We ran r²SCAN on BaSnO3 in Pm-3m (cubic perovskite structure, in tension along [100], other stresses relaxed) and found that its Young's modulus (at small strain) is 249 GPa.